First-principles data

gas-phase ion-pair formation e⁻ + W(CO)4(NCMe) → W(CO)4⁻ + MeCN⁺ + e⁻, NCMe: acetonitrile by PBE0-D3(BJ)//ωB97X-D3(BJ) (remark: not checked against measurements) => thermochemical threshold energy at 0 K 11.41 eV
V + Cs system (two neutral atoms in free space), lowest-energy electronic solution found, head-on encounter, energy as E_CM by scalar-relativistic r2SCAN (remark: not checked against measurements; r2SCAN's free V atom has a configuration that isn't the lowest in CCSD(T)) => distance of closest approach (at 1 eV) 2.190 Å, distance of closest approach (at 3 eV) 2.001 Å, distance of closest approach (at 10 eV) 1.724 Å, distance of closest approach (at 30 eV) 1.447 Å, distance of closest approach (at 100 eV) 1.138 Å
amorphous form of InGaZnO4, Ga atom (neighbours O at 1.82, 1.84, 1.86 and 1.87 Å; nearest metal Zn at 2.98 Å; 1.94 Å from the defect) at an O vacancy (charge +2; the missing O was bonded to 1 In and 2 Ga; nearest metals Ga at 1.9 Å, Ga at 2.2 Å, In at 2.3 Å, Zn at 2.8 Å and Zn at 2.9 Å) by DFT-r2SCAN (remark: such values missed their lab check; a learned potential made the glass; the sign means little, as η is near 1) => quadrupole coupling C_Q of ⁷¹Ga 10.5 MHz, field-gradient asymmetry η 0.94
beta-Si3N4, Nb_Si, N↑ − N↓ equivalent to 0 μB at q = +1 and 1 μB at q = 0 by DFT-HSE06 (remark: such values missed their lab check) => relaxation energy (charge +1, from the geometry of charge 0) 0.72 eV, Huang Rhys factor (charge +1, from the geometry of charge 0) 11, effective phonon energy (charge +1, along the +1/0 configuration coordinate) 52 meV, relaxation energy (charge 0, from the geometry of charge +1) 0.71 eV, Huang Rhys factor (charge 0, from the geometry of charge +1) 12, effective phonon energy (charge 0, along the +1/0 configuration coordinate) 51 meV
polar orthorhombic (Pca21) Hf0.5Zr0.5O2 with La on 3.12% of the cation sites, Sc on 3.12% of the cation sites and compensating vacancies on 1.56% of the O sites, stress-free, one quasi-random Hf15Zr15LaScO63 cell, uniform polarization reversal through the tetragonal structure by DFT-r2SCAN (remark: not checked against measurements; the tetragonal structure is distorted) => switching barrier 53.0 meV per formula unit, energy of the reversed state relative to the start, with the dopants left in place 24.9 meV per formula unit, spontaneous polarization (half the charge switched along c) 46.8 μC/cm²
α-Al2O3 in R-3c, Sb on Al's site, net spin 1 μB at charge -3 and 0 μB at charge -4, in a metastable form at charge -3 by DD-r2SCAN (remark: one charge is never the lowest (negative U); an unsure charge correction) => mass-weighted displacement ΔQ between the charge states (-3/-4) 3.45 amu^½ Å, largest displacement of an atom between the charge states (-3/-4) 0.28 Å
bare W(110), bis(tert-butylimido)bis(dimethylamido)molybdenum adsorbed on a full inhibitor layer of (dimethylamino)trimethylsilane (bound by SiMe3(NMe2) → SiC5H14N* + ½ H2; 2.0 per nm²), less one molecule per cell,, 1.48 nm² cell, gas at 10 Pa by transition-state theory on r2SCAN+rVV10 (remark: not checked against measurements; the inhibitors move aside, over an unknown barrier; with estimated vibrations) => log10 of the equilibrium fractional coverage by the intact molecule, ignoring reactions (250 °C) 0.0
the reaction SiI* → I* + Si* on Ni-terminated δ-Ni2Si(100) (axes b < a < c) by RPBE//rev-vdW-DF2 (remark: a bond is so stretched that an adsorbate may be little more than its pieces) => activation barrier from the adsorbed reactant 0.18 eV
regular Si-O bond near the interface of HfO2/SiO2 on Si0.75Ge0.25(001) strained to Si, 0.5 Å into the amorphous SiO2 from interface 1, the upper (001) face of Si0.75Ge0.25 against SiO2, total charge 0, reaction: Si-O + NH3 → Si-NH2 + H-O by RPBE (remark: one path at one site in one model; not checked against measurements) => energy of the initial state relative to the neutral site alone and NH3 in the gas -1.25 eV, energy of the transition state relative to the neutral site alone and NH3 in the gas 2.09 eV
Ru(CH2CHCH2)2 + H → Ru(CH2CHCH2) + CH3CHCH2 reaction with all species adsorbed on Ru(0001) by harmonic transition-state theory on RPBE//rev-vdW-DF2 (remark: the barrier may be far too high, as the path may not begin at the reactant's lowest pose) => log10 of the forward rate constant in s⁻¹ (200 °C, per site at unit coverages) 1.0, log10 of the forward rate constant in s⁻¹ (300 °C, per site at unit coverages) 3.3, log10 of the forward rate constant in s⁻¹ (400 °C, per site at unit coverages) 4.9, log10 of the backward rate constant in s⁻¹ (300 °C, per site at unit coverages) -0.7
amorphous Zr2Al2O7 network, reaction Al-O + H2O → Al-OH + H-O of one molecule with one Al-O bond, at one 1.75 Å bond picked for a low transition state, with the attacked Al bonded to 4 O, and the leaving O to 2 Al and 1 Zr at angles of 108° and 112° to the bond, before the molecule comes by r2SCAN+rVV10 (remark: a learned potential made the glass) => Bader charge of the attacked Al 2.48 e, Bader charge of the leaving O -1.62 e
the reaction CH3CHCHCCH* → CH3CCHCCH* + H* on Al/Ir-terminated IrAl(110) by rev-vdW-DF2 => C-H distance in the transition state (breaking bond) 1.55 Å, magnitude of the transition state's imaginary frequency (rigid slab) 653 cm-1, net Bader charge on the adsorbate in the transition state -1.11 e, zero-point correction to the forward barrier -0.15 eV